Calculated properties

With r2SCAN+rVV10, we obtain for the reaction B-O + H2O → B-OH + H-O of one molecule with one B-O bond in borophosphosilicate glass (BPSG) with 3 B and 2 P atoms per 14 Si atoms (Si₂₈B₆P₄O₇₅ cell) (at one 1.36 Å bond picked for a low transition state, with the attacked B bonded to 3 O, and the leaving O to 1 B and 1 Si at an angle of 160° to the bond, in the product) (remark: the glass is a bond-switching model) a r(B_attacked–O_leaving) of 2.57 angstrom, a B–O distance (attacked atom to the molecule's O) of 1.34 angstrom, a r(O_mol···H_transferred) of 3.03 angstrom and a d(O_leaving–H_transferred) of 0.99 angstrom.